First-principles data

orthorhombic Mo2BC [Cmcm], r2SCAN structure, axes c < a < b by PBEsol (remark: the lattice has imaginary phonons at 295 K in one or more functionals) → product ρλ of resistivity and mean free path (constant mean free path, along a) 8.73 ×10⁻¹⁶ Ω m², product ρλ of resistivity and mean free path (constant mean free path, along b) 23.5 ×10⁻¹⁶ Ω m², product ρλ of resistivity and mean free path (constant mean free path, along c) 9.06 ×10⁻¹⁶ Ω m², product ρλ of resistivity and mean free path (constant mean free path, from the conductivity's mean over directions) 11.2 ×10⁻¹⁶ Ω m²
TaIr [Pmma], r2SCAN structure, axes b < c < a by PBEsol → product ρλ of resistivity and mean free path (constant mean free path, along a) 11.4 ×10⁻¹⁶ Ω m², product ρλ of resistivity and mean free path (constant mean free path, along b) 6.58 ×10⁻¹⁶ Ω m², product ρλ of resistivity and mean free path (constant mean free path, along c) 9.76 ×10⁻¹⁶ Ω m², product ρλ of resistivity and mean free path (constant mean free path, from the conductivity's mean over directions) 8.77 ×10⁻¹⁶ Ω m²
cubic Ca3Ag8 intermetallic [Im-3m], r2SCAN structure by HSE06 → product ρλ of resistivity and mean free path (constant mean free path) 19.8 ×10⁻¹⁶ Ω m²
ZrP [Fm-3m], r2SCAN structure by HSE06 → product ρλ of resistivity and mean free path (constant mean free path) 9.54 ×10⁻¹⁶ Ω m²
δ-HfN by LAK (remark: not checked against measurements) → product ρλ of resistivity and mean free path (constant mean free path) 6.63 ×10⁻¹⁶ Ω m²
rhombohedral Ca3Pd2 intermetallic [R-3], r2SCAN structure by PBEsol → product ρλ of resistivity and mean free path (constant mean free path, along a) 35.1 ×10⁻¹⁶ Ω m², product ρλ of resistivity and mean free path (constant mean free path, along c) 26.1 ×10⁻¹⁶ Ω m², product ρλ of resistivity and mean free path (constant mean free path, from the conductivity's mean over directions) 31.5 ×10⁻¹⁶ Ω m²
orthorhombic hafnium copper silicide (HfCuSi) [Pnma], r2SCAN structure, axes b < a < c by PBEsol → product ρλ of resistivity and mean free path (constant mean free path, along a) 13.5 ×10⁻¹⁶ Ω m², product ρλ of resistivity and mean free path (constant mean free path, along b) 22.1 ×10⁻¹⁶ Ω m², product ρλ of resistivity and mean free path (constant mean free path, along c) 22.9 ×10⁻¹⁶ Ω m², product ρλ of resistivity and mean free path (constant mean free path, from the conductivity's mean over directions) 18.4 ×10⁻¹⁶ Ω m²
hexagonal yttrium ruthenium boride (YRu3B2) [P6/mmm], r2SCAN structure by r²SCAN with spin–orbit coupling → product ρλ of resistivity and mean free path (constant mean free path, along a) 13.4 ×10⁻¹⁶ Ω m², product ρλ of resistivity and mean free path (constant mean free path, along c) 8.92 ×10⁻¹⁶ Ω m², product ρλ of resistivity and mean free path (constant mean free path, from the conductivity's mean over directions) 11.5 ×10⁻¹⁶ Ω m²
monoclinic lanthanum ruthenium silicide (LaRuSi2) [P21/m], r2SCAN structure, axes b < a < c by HSE06 → product ρλ of resistivity and mean free path (constant mean free path, from the conductivity's mean over directions) 20.7 ×10⁻¹⁶ Ω m²
antifluorite Rh2P by LAK (remark: not checked against measurements) → product ρλ of resistivity and mean free path (constant mean free path) 9.61 ×10⁻¹⁶ Ω m²
Cd3In [Pm-3m], r2SCAN structure by PBEsol (remark: the lattice has imaginary phonons at 295 K in one or more functionals) → product ρλ of resistivity and mean free path (constant mean free path) 8.62 ×10⁻¹⁶ Ω m²
cubic LuH2, r2SCAN structure by r²SCAN with spin–orbit coupling → product ρλ of resistivity and mean free path (constant mean free path) 13.9 ×10⁻¹⁶ Ω m²
hexagonal ZrCuGa intermetallic [P63/mmc], r2SCAN structure by HSE06 (remark: the lattice has imaginary phonons at 295 K in one or more functionals) → product ρλ of resistivity and mean free path (constant mean free path, along a) 13.4 ×10⁻¹⁶ Ω m², product ρλ of resistivity and mean free path (constant mean free path, along c) 10.4 ×10⁻¹⁶ Ω m², product ρλ of resistivity and mean free path (constant mean free path, from the conductivity's mean over directions) 12.2 ×10⁻¹⁶ Ω m²
cubic nickel silicide (Ni3Si) [Pm-3m] by PBEsol (remark: not checked against measurements) → product ρλ of resistivity and mean free path (constant mean free path) 26.3 ×10⁻¹⁶ Ω m²
A15 Mo3Ga [Pm-3n], r2SCAN structure by r2SCAN → product ρλ of resistivity and mean free path (constant mean free path) 13.3 ×10⁻¹⁶ Ω m²
ZrIrSn [P-62c], r2SCAN structure by r2SCAN → product ρλ of resistivity and mean free path (constant mean free path, along a) 80.3 ×10⁻¹⁶ Ω m², product ρλ of resistivity and mean free path (constant mean free path, along c) 18.3 ×10⁻¹⁶ Ω m², product ρλ of resistivity and mean free path (constant mean free path, from the conductivity's mean over directions) 37.7 ×10⁻¹⁶ Ω m²